compound & method & remark & Si-I distance in the transition state (breaking bond) [Å] & magnitude of the transition state's imaginary frequency (rigid slab) [cm-1] & net Bader charge on the adsorbate in the transition state [e] & zero-point correction to the forward barrier [eV] \\
\hline
SiFI$_{2}$(a) → SiFI(a) + I(a) on CoSi(100)-Co/Si & rev-vdW-DF2 & - & 4.41 & 19 & -0.13 & -0.01 \\
the reaction SiICH2CHCH2* → SiCH2CHCH2* + I* on Ni-terminated δ-Ni2Si(100) (axes b < a < c) & rev-vdW-DF2 & - & 2.90 & 25 & 0.08 & -0.01 \\
SiHI(ads) → SiH(ads) + I(ads) on Si-terminated tetragonal MoSi$_{2}$(112) & rev-vdW-DF2 & the surface itself rearranges & 2.96 & 92 & -0.22 & -0.03 \\
dissociation of I from adsorbed SiI$_{2}$OC(CH$_{3}$)(CHC(CH$_{3}$)(O)), leaving SiIOC(CH$_{3}$)(CHC(CH$_{3}$)(O))* with I* also adsorbed, on the Si-terminated (111) facet of NiSi$_{2}$ & rev-vdW-DF2 & - & 3.09 & 85 & -1.64 & -0.02 \\
the reaction SiI3CH3* → SiI2CH3* + I* on Si-terminated NbSi2(10-12) & rev-vdW-DF2 & - & 2.64 & 33 & -0.14 & -0.02 \\
splitting of surface-bound SiHI into surface-bound SiH and one iodine adatom on the nickel/silicon-terminated (010) face of NiSi (b the shortest axis, c the longest) & rev-vdW-DF2 & - & 2.80 & 40 & -0.17 & -0.02 \\